formula & space group & system & theory & remark & result \\
\hline
Ru(0001) (clean surface) & - & O atom (bonded to H and P; one of 2 alike) of intact adsorbed BuPO3H2, adsorbed at an areal density of 0.63/nm² & RPBE ΔSCF on r2SCAN+rVV10 geometries & not checked against measurements & core-level O 1s binding-energy shift (relative to O bonded to H and P in gaseous BuPO3H2, after adding the adsorbate-free surface's work function) -1.56 eV \\
c-In$_2$O$_3$ & - & nearest-neighbor C$_{\mathrm{O}}$–Zn$_{\mathrm{In}}$ pair, charge +3, on the In site with 6 O at 2.13 to 2.23 Å, atom: O with 1 C at 1.29 Å and 2 In at 2.28 to 2.35 Å, 1.3 Å from the defect & DFT (r2SCAN) & - & ground-state partial charge on oxygen from Bader analysis -1.30 e; change in O Bader charge relative to the perfect crystal -0.01 e \\
gas-phase dissociation Zr(OMe)4(PH3) → Zr(OMe)4 + PH3 & - & - & ωB97M-V//ωB97X-D3(BJ) & not checked against measurements & BDE at 0 K 0.07 eV \\
HCOOH(a) → HCO(a) + OH(a) on fluorine-precovered iridium (211) at 12.8 F nm⁻² & - & 1.09 nm² of surface per periodic cell & r2SCAN+rVV10//rev-vdW-DF2 & the same calculation in rev-vdW-DF2 missed its lab check on clean surfaces' barriers; the barrier may be too high, as the path starts above the reactants' lowest state; the layer rearranges into a higher form than its reference, and a lower one may exist & barrier height from the adsorbed reactant to the transition state 1.49 eV; saddle-point energy with respect to the gaseous reactant 0.13 eV; change in apparent activation energy relative to the clean surface, both measured from the gas phase 1.01 eV \\
Mo & Im-3m & pair of substitutional Al and P atoms on the Mo sublattice, cell with 108 lattice sites, actual separation 4.47 Å, nominal site separation 4.46 Å, 2 mutual host neighbours & DFT (r2SCAN) & this method missed its lab check on indium's pairs in Cu and Ag; may not be converged with the k-mesh & binding energy (positive for attraction) 0.002 eV \\
glassy Ga$_2$O$_3$ & - & O atom (bonded to 4 Ga; 3.58 Å from the defect) at an O vacancy (charge +2; the missing O was bonded to 3 Ga; nearest metals Ga at 1.7 Å, Ga at 2.0 Å, Ga at 2.8 Å, Ga at 3.3 Å and Ga at 3.3 Å) & DFT (r2SCAN) & such values missed their lab check; a learned potential made the glass; includes a lasting rearrangement of the glass & ¹⁷O NMR quadrupolar coupling parameter C_Q 2.07 MHz; EFG asymmetry parameter η 0.20 \\
binding of C$_{10}$H$_{12}$N$_2$O$_8$⁴⁻ to [Ba(H$_2$O)$_9$]²⁺ in water to give [Ba(C$_{10}$H$_{12}$N$_2$O$_8$)(H$_2$O)$_2$]²⁻ and 7 H$_2$O & - & ligand, in any protonation state: ethylenediaminetetraacetate & ωB97M-V/SMD//B3LYP-D4 with 12 explicit outer waters & this method missed its lab check; the method's mean absolute error on like measurements is 2.5 log units & log10 K$_{assoc}$ at T = 25 °C 17.2; standard Gibbs free energy change for the reaction at 25 °C -98.3 kJ mol⁻¹ \\
hydroxylated monoclinic HfO2(-111), with 2.3 terminal OH and 2.3 bridging OH per nm² & - & surface Hf atom (bonded to 6 O, and to O of the adsorbate; 1.5 Å below the adsorbate-free surface's top heavy atom) beside the adsorbed product of the step O-AlMe(OiPr)* + H2O → O-Al(OH)(OiPr)* + CH4 (earlier: AlMe2(OiPr) monomer binds at O-H and loses Me as CH4), coverage 0.76 per nm² & HSE06 ΔSCF on r2SCAN+rVV10 geometries & its lab check passed, but had no case like this; the product may have lower forms; less sure for a transition metal in a compound & Hf 4f7/2 binding energy shift relative to the substrate peak 0.26 eV \\
CoSi$_2$ & Fm-3m & CaF2-type, under pure shear stress on (110) along [1-10] & DFT (r2SCAN) & past the first instability in r2SCAN & volumetric strain at a shear strain of 42% 4.9 %; volumetric strain at a shear strain of 45.5% 5.9 %; volumetric strain at a shear strain of 49% 6.9 %; volumetric strain at a shear strain of 50.5% 7.5 %; volumetric strain at a shear strain of 52.5% 8.2 %; volumetric strain at a shear strain of 56% 9.5 % \\
amorphous Ga-Zn-O with Ga:Zn = 5:1 & - & O atom (bonded to 3 Ga; 2.88 Å from the defect) at an O vacancy with one H 4.0 Å away (charge +1; as H on metal; the missing O was bonded to 3 Ga; the metals nearest to the vacant site are Ga at 1.7 Å, Ga at 2.1 Å, Ga at 2.4 Å, Ga at 3.0 Å and Ga at 3.4 Å) & DFT (r2SCAN) & such values missed their lab check; a learned potential made the glass; includes a lasting rearrangement of the glass & ¹⁷O NMR quadrupolar coupling parameter C_Q 5.62 MHz; EFG asymmetry parameter η 0.55 \\
bare anatase TiO2(101) & - & one impact of a neutral 25 eV Ar atom, normal incidence (θ = 0°), target point 0.1 Å from the highest Ti atom, passing 1.58 Å from O at top level and 0.10 Å from Ti 0.9 Å beneath the top, slab held at 0 K & r2SCAN+rVV10 on r2SCAN geometries & not checked against measurements; one trajectory, not a mean & energy of the relaxed post-impact slab and all outgoing species at rest, relative to the initial slab plus the isolated projectile 2.65 eV \\
amorphous In-Zn-O with In:Zn = 2:1 & - & Zn atom (bonded to 4 O; 2.60 Å from the defect) at two interstitial H from a split H2 (charge 0; as one H on metal and a hydroxyl; the metals nearest to either H are Zn at 1.6 Å, Zn at 1.7 Å, In at 2.6 Å, Zn at 2.6 Å and In at 2.6 Å) & LAK on r2SCAN geometries & such values missed their lab check; a learned potential made the glass & ⁶⁷Zn C_Q 29.4 MHz \\
amorphous Si3N4 with 4.3 NH2 and 4.3 NH per nm² & - & etch step (*N)2SiF2 + HF(g) + NH3(g) → (*N)SiF3 + *NH + NH3(g) (HF breaking the Si-N back bond, with NH3 as the proton's relay; once the site has reacted with 1 HF), at the Si that starts bonded to F at 1.59, F at 1.61, N at 1.73 and N at 1.75 Å, whose 1.75 Å bond breaks, 1.16 nm² cell & transition-state theory on HSE06-D3(BJ)//r2SCAN+rVV10 & r2SCAN+rVV10 missed its lab check on barriers; a lower path may exist; a proton is already shared or passed in the adsorbed state; its edge-sharing tetrahedra may be unusually reactive; one patch of a glass that a learned potential made; one site of one small amorphous model; the surface is metastable, as it has a lower form & common logarithm of the rate coefficient in s⁻¹ for crossing the barrier from the adsorbed state at 250 °C -3.5; common logarithm of the rate coefficient in s⁻¹ for crossing the barrier from the adsorbed state at 600 °C 2.6 \\
single W adatom on Cu(111) with 0.25 ML Ge substituted into the top layer & - & - & transition-state theory on PBEsol & not checked against measurements; the adatom is metastable, as it's lower once it enters or rearranges the surface; functionals disagree on its spin; the added element's arrangement is assumed; the prefactor is assumed, and may be tenfold off; only a scale, as the barrier is under 3 kT & surface-diffusion hop rate per path, lowest-barrier direction, 100 °C 6.7e+11 s⁻¹; surface-diffusion hop rate per path, lowest-barrier direction, 250 °C 1.9e+12 s⁻¹; surface-diffusion hop rate per path, lowest-barrier direction, 400 °C 3.6e+12 s⁻¹ \\
bare (110) face of In$_{0.5}$Ga$_{0.5}$As & - & surface As atom (bonded to 2 Ga and In, and to O of the adsorbate; 0.5 Å below the adsorbate-free surface's top heavy atom) beside reacted H2O2 (split into OH (on As) and OH (on Ga)), adsorbed at an areal density of 0.69/nm² & HSE06 ΔSCF on r2SCAN+rVV10 geometries & its lab check passed, but had no case like this; the alloy is an ordered stand-in; its calibration, in a metal, may not carry over; other products may be lower & E$_B$(As 3d5/2) (adsorbate-free surface E$_{vac}$ = 0, calibrated to one experimental line) 46.76 eV \\
monoclinic ZrO2 & P21/c & Ir on Zr's site, charge -2, spin 1/2, about C1 symmetry, nucleus: O with 1 Ir at 1.99 Å and 3 Zr at 2.12 to 2.28 Å, 1.99 Å from the atom with the most spin & PBEsol on HSE06 geometries & this charge is never the stable one & ¹⁷O A$_{iso}$ -2.24 MHz; ¹⁷O dipolar hyperfine coupling T (A∥ = a$_{iso}$ + 2T) -10.9 MHz; ¹⁷O NQCC -2.53 MHz; atomic spin population (Voronoi partitioning) 0.076 electrons \\